MS-B86bl gives In2Au2Sn (P-3m1) an electronic density of states near the Fermi level (within about 0.4 eV) of 0.422 states/eV per atom.

DFT (PBEsol) predicts that Ti6NbVCo8 (I4/mmm) has an average volume per atom of 12.7 A^3/atom.

r2SCAN meta-GGA gives HfNbAu (P4/nmm) a ΔHf of -0.40 eV atom⁻¹.

PET-MAD-S 1.6 (machine-learned potential) predicts that the ZrW2MoN2 (1 1 0) surface (P4mm) (film 8.5 angstroms in thickness) has a surface energy of 1.91 J/m2.

HSE06+D3(BJ) predicts that a two-dimensional crystal of ordered PtSe1.8Te0.2 (Cm) (1L nanosheet) has a calculated energy band gap of 1.62 eV.

DFT (PBEsol) predicts that a neutral Al-on-Co antisite defect in CoAl4 (I4/mmm) (25-atom host supercell) has an electronic density of states near the Fermi level (within about 0.4 eV) of 0.393 states/eV per atom.

SOGGA gives a Ga dopant on a Zn site (site 3 of 3) in YZn12 (C2/m) (substituted fraction x = 1/24) an electronic density of states near the Fermi level (within about 0.4 eV) of 0.214 states/eV per atom.

rMS-RPBEl predicts that a neutral Al vacancy (site 3 of 3) in SrGa2Al6 (P4/mmm) (36-atom cell) (remark: doubtful) has an electronic density of states near the Fermi level (within about 0.4 eV) of 0.398 states/eV per atom.

DFT (PBEsol) gives a neutral missing Mg atom (site 1 of 3) in ordered Mg0.5Zn0.5O (Cm) (36 atoms per supercell, pure elements as reference) a formation enthalpy of 8.44 eV.

HSE06 hybrid DFT predicts that Au2Ag (Pnma) has an electronic density of states near the Fermi level (within about 0.4 eV) of 0.230 states/eV per atom.

r2SCAN meta-GGA predicts that a neutral Ge-on-Hf antisite defect in ordered HfSn0.5Ge0.5O4 (P2/m) (24 atoms per supercell, pure elements as reference) (remark: doubtful) has a formation enthalpy of 6.40 eV.

BEEF-vdW gives LaRhSn2 (Cmcm) an electronic density of states near the Fermi level (within about 0.2 eV) of 0.513 states/eV per atom.

rVV10 gives a S dopant on a Se site (site 3 of 4) in HfZr2TaSe8 (P2/m) (substituted fraction x = 1/16) an electronic density of states near the Fermi level (within about 0.4 eV) of 0.329 states/eV per atom.

rMS-RPBEl predicts that a neutral missing Al atom in Hf2Cr3Al (R-3m) (24 atoms per supercell, pure elements as reference) (remark: doubtful: it includes the strain energy of another functional's geometry) has a formation enthalpy of 3.71 eV.

DFT (PBEsol) predicts that the Mo5Ag (1 0 0) surface (P2/m) (film 8.0 angstroms in thickness) has a surface energy of 3.01 J/m2.

WC predicts that the rutile-type palladium(II) fluoride (0 0 1) surface (P42/mnm) (film 8.7 angstroms in thickness) has an electronic density of states near the Fermi level (within about 0.2 eV) of 0.806 states/eV per atom.

vdW-DF3-opt1 gives the (001) surface of Ca2BiF (P21/c) (3.4 Å film) (remark: doubtful: it includes the strain energy of another functional's geometry) a surface energy of 0.56 J/m2.

PBEsol+DMFT gives MnFe3Al2B4 (Cm) a largest long-lived d-shell local moment in the paramagnetic state of 0.777 μ_B, a maximum instantaneous local moment of a d shell of 1.986 μ_B and an effective mass enhancement of 2.174.

MS0 gives Ba2Mg3Si4 (P-1) an electronic density of states near the Fermi level (within about 0.4 eV) of 0.212 states/eV per atom.

MACE-MPA-0 (machine-learned potential) gives ordered Cd0.2Zn0.8O (I-4) an incompressibility of 118 GPa.

HSE06 hybrid DFT gives CaAl2Se4 (I422) (remark: doubtful) a hole effective mass (harmonic mean over directions) of 0.935 m₀.

r2SCAN+SOC gives the BaIrPdIn2 (1 0 0) surface (P4/nmm) (film 9.3 angstroms in thickness) an electron work function of 3.59 eV.

HSE06 hybrid DFT predicts that a Bi dopant on a Si site in La4Si2Sb (I-42d) (substituted fraction x = 1/8) has an electronic density of states near the Fermi level (within about 0.4 eV) of 0.639 states/eV per atom.

r2SCAN+SOC gives the (010) surface of YS2 (C2/m) (6.4 Å film) (remark: doubtful: it includes the strain energy of another functional's geometry) a surface energy of 0.81 J/m2.